Crystal	Symmetry	Method	Remark	ΔE_f [eV atom⁻¹]	measured
As1 In3 N1 P1	P3m1, no. 156	PET-MAD-S 1.6 (machine-learned potential)	-	-0.11	-
Cd2 N2 Zn1	I4/mmm, no. 139	PBE	-	0.30	-
Ir1 Ni2 Pt1 Si2	P3m1, no. 156	LDA	-	-0.53	-
Ge2 Sc2 Te5	R3m, no. 160	AM05	doubtful: it includes the strain energy of another functional's geometry	-0.69	-
Al1 As1 P1 Sb1	P3m1, no. 156	PBE	-	-0.04	-
Ga1 In1 N5 Sc3	Cm, no. 8	PET-OMat-S (machine-learned potential)	-	-1.09	-
Cd1 Ga2 Se4	Aem2, no. 39	PBE	doubtful: it includes the strain energy of another functional's geometry	-0.59	-
Eu1 Fe10 W2	Immm, no. 71	PBE+U	-	0.12	-
Mo1 Re1 S2 Se2	R3m, no. 160	LDA	doubtful: it includes the strain energy of another functional's geometry	-0.62	-
BaPbMn2O6	P-6m2	r²SCAN	doubtful: it includes the strain energy of another functional's geometry	-2.13	-
Sc4O3Te3	P2/m	SevenNet-0 (machine-learned potential)	doubtful: it relaxed to a cell whose proportions differ from the given one's by over 8%	-2.00	-
t-ZrO2	-	PBE	-	-3.41	ZrO2 (baddeleyite, P21/c): formation enthalpy -262.7 kcal/mol